DFT results

| crystal | symmetry | theory | remark | highest optical phonon frequency at Γ [cm^-1] |
|---|---|---|---|---|
| PtRh2 | I4/mmm | MACE-MPA-0 (machine-learned potential) | without LO-TO splitting | 204 |
| La3Ni3Ge2 | Cmcm | DFT-PBEsol | without LO-TO splitting | 242 |
| MgNSc2 | P6_3/mmc | DFT-PBEsol | without LO-TO splitting | 483 |
| Ni4Rh3 | I4/mmm | SevenNet-l3i5 (machine-learned potential) | without LO-TO splitting | 291 |